Ni4LiCu [P2/m]; mBEEF (remark: doubtful: it includes the strain energy of another functional's geometry); energy relative to the composition-weighted average of Ni2Cu and Ni2Li in their P-3m1 forms: -53.47 meV atom⁻¹